{"formula": "Ni", "sg": "Fm-3m", "case": "free-standing 0.59 nm diameter [100] nanowire, 9 atoms per repeat", "xc": "DFT (PBEsol)", "broken-bond fraction of the ideal bulk-truncated structure (bulk bonds ≤ 2.94 Å) [%]": 41, "fraction of undercoordinated atoms in the ideal bulk-cut structure [%]": 89}
{"formula": "TiAl", "sg": "P4/mmm", "case": "unsupported Ø 1.28 nm nanowire with [100] axial orientation, made, indices of the four-atom cell, 32 atoms per repeat, Al16Ti16", "xc": "DFT (r2SCAN)", "broken-bond fraction of the ideal bulk-truncated structure (bulk bonds ≤ 3.37 Å) [%]": 22, "fraction of undercoordinated atoms in the ideal bulk-cut structure [%]": 62}